{"compound": "In3AlAs4", "space_group": "P-43m", "system": "vanadium (V, which isn't a vacancy) on In's site, an ordered alloy, with the pure elements as reservoirs", "method": "rev-vdW-DF2 with HSE06 band edges", "remark": "not checked against measurements", "formation energy (EF = Eg/2) [eV]": 0.86, "most stable charge state with the Fermi level at midgap [e]": 0.00}
{"compound": "H interstitial adjacent to the In-terminated InAs(001)/HfO₂ interface", "system": "0.8 Å into the amorphous HfO2 from interface 1, the upper cation-terminated (001) face of InAs against HfO2, bonded to 1 O at charge +1, bonded to 1 Hf + 1 In at charge -1", "method": "TASK", "remark": "one site in one model; shallow levels aren't counted", "sole stable charge state within the InAs band gap [e]": 1}